formula  space group  case  method  remark  formation energy [eV per atom]
Al$_5$BN$_6$  P3m1  -  PET-MAD-S 1.6 (machine-learned potential)  -  -1.42
HfPd$_2$Te$_4$Se$_2$  P3m1  -  PBE+D3(BJ)  -  -0.46
Mn$_2$AgAl  P4/mmm  ferromagnetic order  DFT-LDA  -  0.21
In5P3As2  R3m  -  DFT-LDA  doubtful: it includes the strain energy of another functional's geometry  -0.18
MoSSe  -  two-dimensional structure  PET-MAD-S 1.6 (machine-learned potential)  -  -0.86
ZrCrNbN$_3$  Imm2  -  GGA-PBEsol  -  -1.21
Bi$_3$Fe$_3$S$_8$  R$\bar{3}$m  -  GGA-PBE  -  -0.19
ReMn$_2$O$_6$  P4$_2$/mnm  -  PBE+U  -  -2.01
EuRuGe$_2$  Pnma  -  PBE+U  -  -0.45
V$_5$P$_4$Br$_4$  Cm  -  MACE-MPA-0 (machine-learned potential)  -  -0.48
Pd2LiBi  Pm-3m  -  GGA-PBEsol  -  -0.34
Hf$_3$Nb$_3$Al$_6$C$_{10}$  P$\bar{3}$m1  -  GGA-PBEsol  -  -0.46